Simulation summary

Q: What does DFT (r2SCAN) give for Co in place of Ti at the interface of C49-TiSi2(131) on Si(111) (1.3×10¹⁴ per cm²) (remark: another sort of site lies lower; a nearly equal site gives another shift; an idealized interface; this method failed its lab check)?
A: The energy on the substitutional site in the interior of Si relative to the main interface site is 2.39 eV, the substitutional site energy on the Ti site in the first atomic layer of C49-TiSi2, relative to the main interface site is 0.00 eV, the energy change on moving from the main interface site to an interstitial site in the interface is -0.63 eV, the interstitial impurity energy in bulk C49-TiSi2 relative to the main interface site is 0.07 eV and the E_bulk − E_interface for a substitutional dopant on the Ti site of C49-TiSi2, with E_interface taken at the main interface site is 1.47 eV.

Q: What does DFT (r2SCAN) give for F as an interstitial at the interface of NiSi(212) on Si(001) (1.69×10¹⁴ per cm²) (remark: another sort of site lies lower; the contact is strongly strained; a lone dopant may differ; an idealized interface; this method failed its lab check)?
A: The interstitial energy in the silicon interior with respect to the main interface site is 1.56 eV, the energy change on moving from the main interface site to an interstitial site in the interface is 0.00 eV, the site energy when replacing nickel in the interior of NiSi, with the main interface site taken as zero is 2.60 eV and the energy of the interstitial configuration in the interior of the NiSi layer, measured from the primary interface site is 3.09 eV.

Q: What does DFT (r2SCAN) give for Al in place of Ge or Si at the interface of SiO2 on Si0.75Ge0.25(001) (1.66×10¹⁴ per cm²) (remark: energies inside the insulator are largely the cost of charging the slab; an idealized interface; this method failed its lab check)?
A: The site energy when replacing germanium in the interior of Si0.75Ge0.25, with the main interface site taken as zero is 0.94 eV, the site energy when replacing silicon in the interior of Si0.75Ge0.25, with the main interface site taken as zero is 0.92 eV, the energy change on moving the dopant from the main interface site to the Si site in the sixth atomic layer on the Si0.75Ge0.25 side is 0.87 eV, the energy on the Si site in the third Si0.75Ge0.25 atomic layer relative to the main interface site is 0.84 eV, the energy of the Si-site substitutional defect in the first atomic layer on the Si0.75Ge0.25 side, relative to the primary interface site is 0.00 eV and the site energy when replacing silicon in the interior of SiO2, with the main interface site taken as zero is 1.84 eV.

Q: What does hybrid DFT (HSE06) give for cadmium sitting on aluminum or gallium sites where the AlN layer meets the underlying GaN(0001) (2.85×10¹⁴ per cm²)?
A: The site energy when replacing gallium in the interior of GaN, with the main interface site taken as zero is 0.03 eV, the energy of the Ga-site substitutional defect in the first atomic layer on the GaN side, relative to the primary interface site is 0.01 eV, the energy for Al-site substitution in the second AlN atomic layer with respect to the main interfacial site is 0.00 eV and the site energy when replacing aluminum in the interior of AlN, with the main interface site taken as zero is 0.11 eV.

Q: What does DFT (r2SCAN) give for F in place of O at the interface of Pt(110) on β-Ga2O3(100) (1.89×10¹⁴ per cm²) (remark: a lone dopant may differ; an idealized interface; this method failed its lab check on Si and Ge)?
A: The −E_seg for a dopant on the O site in bulk β-Ga2O3, with E_seg = E(main interface site) − E(bulk) is 1.37 eV, the energy relative to the main interface site for substitution of O in the 6th atomic layer of β-Ga2O3 is 1.17 eV, the energy of the impurity substituting for O in the fifth atomic layer of β-Ga2O3, relative to the main interface site is 0.64 eV and the energy of the dopant on an O site in the first atomic layer of beta-Ga2O3, measured from the main interface site is 0.00 eV.

Q: What does hybrid DFT (HSE06) give for C incorporated on the N sublattice at the AlN-on-GaN(0001) interface (2.85×10¹⁴ per cm²)?
A: The site energy when replacing nitrogen in the interior of GaN, with the main interface site taken as zero is 0.00 eV, the energy with respect to the main interfacial site when substituting for nitrogen in the fourth atomic layer of GaN is 0.00 eV, the energy for N-site substitution in the second GaN atomic layer with respect to the main interfacial site is 0.00 eV and the site energy when replacing nitrogen in the interior of AlN, with the main interface site taken as zero is 0.91 eV.

Q: What does DFT (r2SCAN) give for Si(001)/SiO2 interface with interstitial K, graded model (1.69×10¹⁴ per cm²) (remark: energies inside the insulator are largely the cost of charging the slab; a lone dopant may differ; an idealized interface; this method failed its lab check)?
A: The interstitial energy in the silicon interior with respect to the main interface site is 5.68 eV, the energy change on moving from the main interface site to an interstitial site in the interface is 0.00 eV and the energy of the interstitial configuration in the interior of the SiO2 layer, measured from the primary interface site is 1.07 eV.

Task: estimate the DFT (r2SCAN) result for Sn_Si at the CoSi2(110)/Si(110) interface (1.59×10¹⁴ per cm²) (remark: the contact is strongly strained; an idealized interface; this method failed its lab check).
Answer: energy on the substitutional site in the interior of Si relative to the main interface site 0.16 eV, E(Si site, 5th atomic layer of Si) − E(main interface site) 0.15 eV, substitutional impurity energy in the third atomic plane of silicon, referenced to the principal interface site 0.12 eV, site energy when replacing a host atom in the second silicon atomic layer, with the main interface site taken as zero 0.09 eV, energy change on moving the impurity from the main interface site to a substitutional site in the first silicon atomic layer 0.00 eV and site energy when replacing silicon in the interior of CoSi2, with the main interface site taken as zero 1.08 eV

Task: estimate the hybrid DFT (HSE06) result for Ga in place of Ge at the interface of NiGe(212) on Ge(001) (1.55×10¹⁴ per cm²) (remark: the contact is strongly strained; an idealized interface; the same calculation in r2SCAN failed its lab check).
Answer: energy on the substitutional site in the interior of Ge relative to the main interface site 0.71 eV, substitutional impurity energy in the third atomic plane of germanium, referenced to the principal interface site 0.32 eV, energy for Ge-site substitution in the second NiGe atomic layer with respect to the main interfacial site 0.00 eV and site energy when replacing germanium in the interior of NiGe, with the main interface site taken as zero 0.15 eV

Task: estimate the hybrid DFT (HSE06) result for As-doped TaSi2(10-10)/Si(001) interface (As on Si site) (1.12×10¹⁴ per cm²) (remark: the contact is strongly strained; an idealized interface; the same calculation in r2SCAN failed its lab check).
Answer: energy on the substitutional site in the interior of Si relative to the main interface site 0.91 eV, substitutional impurity energy in the third atomic plane of silicon, referenced to the principal interface site 0.41 eV, energy of the Si-site substitutional defect in the first atomic layer on the TaSi2 side, relative to the primary interface site 0.00 eV and site energy when replacing silicon in the interior of TaSi2, with the main interface site taken as zero 0.99 eV

Q: What does DFT (r2SCAN) give for Te in place of As at the interface of In0.25Ga0.75As on GaAs(001) (1.56×10¹⁴ per cm²)?
A: The site energy when replacing arsenic in the interior of GaAs, with the main interface site taken as zero is 0.08 eV, the relative energy when substituting for As in the 8th GaAs atomic layer (main interface site = 0) is 0.08 eV, the energy with respect to the main interfacial site when substituting for arsenic in the fourth atomic layer of GaAs is 0.06 eV, the energy for As-site substitution in the second GaAs atomic layer with respect to the main interfacial site is 0.03 eV, the energy of the As-site substitutional defect in the first atomic layer on the In0.25Ga0.75As side, relative to the primary interface site is 0.00 eV and the site energy when replacing arsenic in the interior of In0.25Ga0.75As, with the main interface site taken as zero is -0.06 eV.

Task: estimate the DFT (r2SCAN) result for Se substituting for Si at the Al(001)/Si(001) interface (1.69×10¹⁴ per cm²) (remark: the contact is strongly strained; an idealized interface; this method failed its lab check).
Answer: energy on the substitutional site in the interior of Si relative to the main interface site 2.37 eV, relative energy ΔE (Si site, Si atomic layer 6, main interface site = 0) 2.18 eV, substitutional impurity energy in the third atomic plane of silicon, referenced to the principal interface site 1.65 eV, energy change on moving the impurity from the main interface site to a substitutional site in the first silicon atomic layer 0.00 eV and energy on the substitutional site in the interior of Al relative to the main interface site 1.82 eV

Q: What does hybrid DFT (HSE06) give for O as an interstitial at the interface of TiSi(001) on Si(111) (1.95×10¹⁴ per cm²) (remark: the contact is strongly strained; this method puts another site lower; an idealized interface; the same calculation in r2SCAN failed its lab check)?
A: The interstitial energy in the silicon interior with respect to the main interface site is -0.04 eV, the energy change on moving from the main interface site to an interstitial site in the interface is -0.11 eV and the energy of the interstitial configuration in the interior of the TiSi layer, measured from the primary interface site is 0.67 eV.

Task: estimate the hybrid DFT (HSE06) result for Al in place of Si at the interface of ZrSi2(010) on Si(001) (1.69×10¹⁴ per cm²) (remark: the contact is strongly strained; an idealized interface; the same calculation in r2SCAN failed its lab check).
Answer: energy on the substitutional site in the interior of Si relative to the main interface site 1.42 eV, substitutional impurity energy in the third atomic plane of silicon, referenced to the principal interface site 0.72 eV, energy for Si-site substitution in the second ZrSi2 atomic layer with respect to the main interfacial site 0.00 eV and site energy when replacing silicon in the interior of ZrSi2, with the main interface site taken as zero -0.04 eV

Task: estimate the DFT (r2SCAN) result for C-doped ScSi(010)/Si(001) interface (C on Si site) (1.69×10¹⁴ per cm²) (remark: another sort of site lies lower; a lone dopant may differ; an idealized interface; this method failed its lab check).
Answer: energy of the interstitial configuration in the interior of the ScSi layer, measured from the primary interface site 0.12 eV and site energy when replacing silicon in the interior of ScSi, with the main interface site taken as zero 1.30 eV

Q: What does DFT (r2SCAN) give for P occupying the Si site at the SiO2/Si(001) boundary, abrupt model (1.69×10¹⁴ per cm²) (remark: energies inside the oxide are probably several eV too high; an idealized interface; this method failed its lab check)?
A: The site energy when replacing silicon in the interior of SiO2, with the main interface site taken as zero is 4.79 eV.